Simulation summary

At the LAK level, CaLuS2 (P4/mmm) (on the lattice of CaLaS2) shows a near-Fermi-level density of states (DOS, window half-width ≈ 0.2 eV) of 0.344 states/eV per atom and a Fermi velocity averaged over the Fermi surface of 6.801 10⁵ m/s. According to r²SCAN+rVV10, RuCu5 (Cmmm) has a near-Fermi-level density of states (DOS, window half-width ≈ 0.2 eV) of 0.771 states/eV per atom. According to r²SCAN+rVV10, Hf2Sn (Cmmm) (+2% biaxial strain in the (100) plane) has a near-Fermi-level density of states (DOS, window half-width ≈ 0.2 eV) of 0.643 states/eV per atom, an energy difference ΔE with respect to the unstrained lattice of 7.321 meV/atom and a direction-averaged in-plane stress σip (positive for tension) of 2.654 GPa. At the SCAN level, Hf2Zr2Al3 (P6/mmm) shows a near-Fermi-level density of states (DOS, window half-width ≈ 0.2 eV) of 0.473 states/eV per atom. At the DFT (LDA) level, BeSiB (F-43m) (on the lattice of BeAlB) shows a near-Fermi-level density of states (DOS, window half-width ≈ 0.2 eV) of 0.375 states/eV per atom and a Fermi velocity averaged over the Fermi surface of 9.375 10⁵ m/s. According to rev-vdW-DF2, TiMoRuPt (Ama2) has a near-Fermi-level density of states (DOS, window half-width ≈ 0.2 eV) of 0.992 states/eV per atom. According to DFT-PBEsol, Ba2LiAuAs2 (P-6m2) (+1% biaxial strain in the (10-10) plane) has a near-Fermi-level density of states (DOS, window half-width ≈ 0.2 eV) of 0.024 states/eV per atom, an energy difference ΔE with respect to the unstrained lattice of 1.530 meV/atom and a direction-averaged in-plane stress σip (positive for tension) of 0.922 GPa. According to DFT-r2SCAN, Pd2AgAs (Fm-3m) has a near-Fermi-level density of states (DOS, window half-width ≈ 0.2 eV) of 0.381 states/eV per atom, a Fermi velocity averaged over the Fermi surface of 7.142 10⁵ m/s, a Drude plasma energy ħω_p averaged over directions of 5.777 eV and a product of resistivity and electron mean free path, averaged over directions of 10.78 10⁻¹⁶ Ω m². At the HISS+SOC level, Nb4AlC2As (P-6m2) shows a near-Fermi-level density of states (DOS, window half-width ≈ 0.2 eV) of 0.296 states/eV per atom. According to DFT-HSE06, ordered Zr0.5Ti0.25Hf0.25N (I4/mmm) has a near-Fermi-level density of states (DOS, window half-width ≈ 0.2 eV) of 0.293 states/eV per atom. According to DFT-r2SCAN, ordered YPd2Sn0.5Si1.5 (Amm2) (on the lattice of Y2Mn4SnSi3) has a near-Fermi-level density of states (DOS, window half-width ≈ 0.2 eV) of 0.587 states/eV per atom. At the DFT-PBEsol level, trigonal BaSi2 (P-3m1) (at 1 GPa) shows a near-Fermi-level density of states (DOS, window half-width ≈ 0.2 eV) of 0.380 states/eV per atom, a Fermi velocity averaged over the Fermi surface of 5.798 10⁵ m/s, a G_Hill of 41.66 GPa, an aggregate Young's modulus Y (VRH) of 102.2 GPa, an elastic stiffness constant C11 of 127.4 GPa and an elastic stiffness constant C12 of 41.23 GPa. According to DFT-PBEsol, Ti4MoRu3 (P4/mmm) has a near-Fermi-level density of states (DOS, window half-width ≈ 0.2 eV) of 0.619 states/eV per atom, a G_Hill of 92.92 GPa, an aggregate Young's modulus Y (VRH) of 244.4 GPa, an elastic stiffness constant C11 of 375.5 GPa, an elastic stiffness constant C12 of 160.8 GPa and an elastic stiffness constant C13 of 130.6 GPa. At the r²SCAN+SOC level, TiVMo2N2 (Imm2) shows a near-Fermi-level density of states (DOS, window half-width ≈ 0.2 eV) of 0.493 states/eV per atom. At the DFT-r2SCAN level, PdB (Cmcm) shows a near-Fermi-level density of states (DOS, window half-width ≈ 0.2 eV) of 0.350 states/eV per atom and a Fermi velocity averaged over the Fermi surface of 5.783 10⁵ m/s. According to WC, Ta3Pt (Pm-3n) has a near-Fermi-level density of states (DOS, window half-width ≈ 0.2 eV) of 1.223 states/eV per atom. According to DFT-HSE06, TaSi (I41md) has a near-Fermi-level density of states (DOS, window half-width ≈ 0.2 eV) of 0.655 states/eV per atom and a Fermi velocity averaged over the Fermi surface of 2.870 10⁵ m/s. According to DFT-PBEsol, D022 NbAl3 (I4/mmm) has a near-Fermi-level density of states (DOS, window half-width ≈ 0.2 eV) of 0.157 states/eV per atom, a Fermi velocity averaged over the Fermi surface of 2.986 10⁵ m/s, a G_Hill of 111.1 GPa, an aggregate Young's modulus Y (VRH) of 261.1 GPa, an elastic stiffness constant C11 of 259.1 GPa and an elastic stiffness constant C12 of 101.1 GPa. According to DFT-PBEsol, V5Co (Cmmm) has a near-Fermi-level density of states (DOS, window half-width ≈ 0.2 eV) of 0.992 states/eV per atom, a G_Hill of 64.10 GPa, an aggregate Young's modulus Y (VRH) of 174.9 GPa, a Poisson's ratio (Voigt–Reuss–Hill average) of 0.364, a polycrystalline longitudinal elastic wave velocity vl of 6.526 km s⁻¹ and a polycrystalline transverse sound velocity of 3.015 km s⁻¹. At the DFT-PBEsol level, SrYAl2 (Amm2) shows a near-Fermi-level density of states (DOS, window half-width ≈ 0.2 eV) of 0.643 states/eV per atom, a Fermi velocity averaged over the Fermi surface of 3.239 10⁵ m/s, a G_Hill of 27.28 GPa, an aggregate Young's modulus Y (VRH) of 66.79 GPa, a Drude plasma energy ħω_p averaged over directions of 2.754 eV and a product of resistivity and electron mean free path, averaged over directions of 26.85 10⁻¹⁶ Ω m². At the DFT-HSE06 level, TiNi2Al3 (P4/mmm) shows a near-Fermi-level density of states (DOS, window half-width ≈ 0.2 eV) of 0.300 states/eV per atom. According to DFT (LDA), PdSn2 (Fm-3m) has a near-Fermi-level density of states (DOS, window half-width ≈ 0.2 eV) of 0.379 states/eV per atom, a Fermi velocity averaged over the Fermi surface of 9.677 10⁵ m/s, a G_Hill of 23.23 GPa, an aggregate Young's modulus Y (VRH) of 64.72 GPa, an elastic stiffness constant C11 of 135.9 GPa and an elastic stiffness constant C12 of 83.20 GPa. According to DFT-PBEsol, Ni2AgCuIn2 (P3m1) (-2% biaxial strain in the (11-20) plane) has a near-Fermi-level density of states (DOS, window half-width ≈ 0.2 eV) of 0.466 states/eV per atom and a direction-averaged in-plane stress σip (positive for tension) of -4.399 GPa. At the rMS-RPBEl level, Ti2MnRu (Fm-3m) shows a near-Fermi-level density of states (DOS, window half-width ≈ 0.2 eV) of 0.627 states/eV per atom, a Fermi velocity averaged over the Fermi surface of 4.526 10⁵ m/s, a spin polarization around the Fermi energy of -51.08 % and a highest spin moment of any atom of 0.769 Bohr magnetons. According to TM, NiAg5 (Cmmm) (+1.5% biaxial strain in the (001) plane) has a near-Fermi-level density of states (DOS, window half-width ≈ 0.2 eV) of 0.382 states/eV per atom. At the optB86b-vdW level, WNbC2 (Pmm2) shows a near-Fermi-level density of states (DOS, window half-width ≈ 0.2 eV) of 0.640 states/eV per atom and a Fermi velocity averaged over the Fermi surface of 3.587 10⁵ m/s. At the optB86b-vdW level, Fe3Zn (P-6m2) shows a near-Fermi-level density of states (DOS, window half-width ≈ 0.2 eV) of 0.856 states/eV per atom and a Fermi velocity averaged over the Fermi surface of 2.698 10⁵ m/s. At the r²SCAN+rVV10 level, Hf3SSe3Te2 (P3m1) shows a near-Fermi-level density of states (DOS, window half-width ≈ 0.2 eV) of 0.154 states/eV per atom. According to DFT-HSE06, ScNi4Au (F-43m) has a near-Fermi-level density of states (DOS, window half-width ≈ 0.2 eV) of 0.442 states/eV per atom. According to DFT-PBEsol, TaFe2Rh (I4/mmm) has a near-Fermi-level density of states (DOS, window half-width ≈ 0.2 eV) of 0.995 states/eV per atom, a Fermi velocity averaged over the Fermi surface of 2.762 10⁵ m/s, a spin polarization around the Fermi energy of -49.14 %, a G_Hill of 44.26 GPa, an aggregate Young's modulus Y (VRH) of 124.0 GPa and an elastic stiffness constant C11 of 275.2 GPa. According to r²SCAN+SOC, Mn2C (I4/mcm) has a near-Fermi-level density of states (DOS, window half-width ≈ 0.2 eV) of 0.573 states/eV per atom, a highest spin moment of any atom of 2.709 Bohr magnetons and a largest single-atom μ_orb (magnitude) of 0.003 Bohr magnetons. At the LDA (VWN) level, MoPt (Pmma) (+1% uniaxial strain along [001], other dimensions held) shows a near-Fermi-level density of states (DOS, window half-width ≈ 0.2 eV) of 0.747 states/eV per atom and a Fermi velocity averaged over the Fermi surface of 3.678 10⁵ m/s.